When conduction-band electrons in RbTbS2 (R-3m) is calculated with HSE06, the maximum power factor per unit relaxation time (PF/τ) at room temperature is 12 ×10¹⁰ W/(m K² s), the maximum power factor per unit relaxation time (PF/τ) at 600 K is 33 ×10¹⁰ W/(m K² s) and the maximum power factor per unit relaxation time (PF/τ) at 900 K is 58 ×10¹⁰ W/(m K² s).
We ran r²SCAN on Ti2Ge3Si (Pmma) and found that its S11 at 0 K is 4.47 1/TPa, its S22 at 0 K is 5.00 1/TPa, its S33 at 0 K is 7.07 1/TPa, its S12 at 0 K is -1.19 1/TPa, its S13 at 0 K is -1.35 1/TPa and its S23 at 0 K is -1.34 1/TPa.
We ran r²SCAN on Sr3Al2WO9 (P-3m1) and found that its average on-site harmonic force constant for strontium is 124 N/m, its average on-site harmonic force constant for aluminum is 287 N/m, its average on-site harmonic force constant for tungsten is 693 N/m and its average on-site harmonic force constant for oxygen is 225 N/m.
When BaZnCl4 (Pbcn) is calculated with r²SCAN+rVV10, the energy above hull (E_hull) is 0.0 meV atom⁻¹, the cohesive energy is 3.76 eV atom⁻¹ and the mass density is 3.42 g cm⁻³.